rubidium lanthanum magnesium telluride RbLaMgTe3 in Cmcm by r²SCAN+rVV10 => magnitude of CQ(La) 28.4 MHz, highest NQR transition frequency for La 6.05 MHz, electric field gradient Vzz at Mg -1.00 ×10²¹ V/m², quadrupole asymmetry parameter for magnesium 0.08, magnitude of CQ(Mg) 4.79 MHz, highest NQR transition frequency for Mg 1.44 MHz
sodium lead plutonium chloride Na2PbPuCl8 in P2/m by r²SCAN+U => avg. Bader charge (Na) 0.89 e, avg. Bader charge (Pb) 1.37 e, avg. Bader charge (Pu) 2.31 e, avg. Bader charge (Cl) -0.68 e
calcium scandium platinum silicide Ca2ScPt4Si3 in P-4m2 by DFT-r2SCAN => ħω_p 3.60 eV, root mean square (RMS) electron velocity on the Fermi surface 4.70 ×10⁵ m/s, ρλ 18.2 ×10⁻¹⁶ Ω m², smallest principal plasma frequency 2.72 eV, largest intraband plasma frequency 3.97 eV, product of resistivity and electron mean free path along the most favourable axis 15.0 ×10⁻¹⁶ Ω m²
manganese silicide Mn6Si5 in Ibam by DFT-r2SCAN => mean atomic volume 12.3 Å³ per atom